Crystal, Space group, Case, Theory, Remark, Workfunction [eV], measured
MgTiAu₄(110) surface, P4/mmm, 9.6 Å thick film, DFT (r2SCAN), -, 4.46, -
YAlSi, P-62m, "(10-10) surface, 12.1 Å film", DFT (r2SCAN), -, 3.05, -
Sc₂HfGa, -, "(110) thin film, thickness: approx. 9 Å, indexing: ordered cell, substitution: Pb for outermost Ga", vdW-DF3-opt2, -, 4.23, -
CoNi2Te2, Ibam, "(010) surface, 15.5 Å film", r²SCAN+rVV10, -, 4.42, -
Co₂GaAl, -, "(110) thin film, thickness t ≈ 8 Å", DFT (r2SCAN), -, 4.94, -
CaMnAsH(100) surface, P4/nmm, 7.6 Å thick film, DFT-PBEsol, -, 3.29, -
Ca₃IrAl₃Si₂(101̄0) surface, P6̄2m, 17.8 Å thick film, rMS-RPBEl, -, 2.64, -
TiRh₈, -, "(110) thin film, thickness ≈ 11 Å, indexed as {100} in the underlying cubic cell, Ru substituted for the outermost Rh", vdW-DF2, -, 4.78, -
Rh₄Ni(0001) surface, R3̄m, 10.7 Å thick film, DFT-PBEsol, -, 5.32, -
YAg₂Al(110) surface, Fm3̄m, 7.1 Å thick film, DFT-PBEsol, -, 3.75, -
BaAgSn(100) surface, P4/nmm, 7.3 Å thick film, PBEsol+SOC, -, 2.93, -
YTi2S4I, P4/mmm, "(101) surface, 8.3 Å film", DFT (LDA), "doubtful: the cells may differ in a second way, such as a distortion that only some of them made, so their differences needn't come from the stated change", 4.99, -
MoVS₄, -, two-dimensional crystal, hybrid DFT (HSE06), -, 6.12, -
RbMo₃Se₃(101̄0) surface, P6₃/m, 8.0 Å thick film, HISS+SOC, doubtful, 3.32, -
Hf₂MoRu(110) surface, P4/mmm, 4.6 Å thick film, DFT-PBEsol, -, 3.95, -
AsP, -, "Ge substituting for As in a sheet, 1 in 24", hybrid DFT (HSE06), -, 5.33, -
Hf₂In₅(100) surface, P4/mbm, 5.1 Å thick film, hybrid DFT (HSE06), -, 4.21, -
HfNb₂CN₂(110) surface, I4mm, 11.1 Å thick film, DFT (r2SCAN), -, 2.87, -
IrCoPtAl(110) surface, P4mm, 7.8 Å thick film, SCAN+rVV10, -, 5.05, -
CoGa₂Al₆(101̄0) surface, P6̄2m, 11.8 Å thick film, r²SCAN+rVV10, -, 4.38, -
Pd6NiAl2, -, "(001) film, about 12 Å thick ({110} on the underlying tetragonal axes), with Mg for the outermost Al", DFT-PBEsol, -, 4.53, -
Sr₂PtZn(010) surface, P2₁/m, 6.6 Å thick film, hybrid DFT (HSE06), -, 2.79, -
Ni₃GaTe₂, P6₃/mmc, "two-dimensional crystal, 1L", r²SCAN+D3(BJ), -, 4.33, -
Pd(311) surface, -, 10.5 Å thick film, HISS, -, 5.06, "Pd (fcc (A1), Fm-3m): work function 4.99 eV"